Simulation summary

Q: What does PBEsol give for monoclinic WPtS2Te2 (#8)?
A: The ρ is 9.018 g cm⁻³, the nearest-neighbor distance averaged over all atoms is 2.455 angstrom, the a is 11.97 angstrom, the lattice parameter b is 7.436 angstrom, the cell length c is 6.950 angstrom and the β (conventional cell) is 123.8 °.